crystal & space group & functional & monolayer ionization energy [eV] & monolayer electron affinity [eV] & vertical distance between the top and bottom atoms of a layer [Å] & basal spacing of the crystal [Å] & minimum interlayer atom–atom distance [Å] \\
\hline
AuTiF6 & C2/m & r2SCAN+U+rVV10 & 8.35 & 6.89 & 2.71 & 3.73 & 2.76 \\
YUSe4 & C2/m, #12 & r2SCAN+rVV10 & 6.46 & 5.43 & 3.04 & 6.13 & 3.87 \\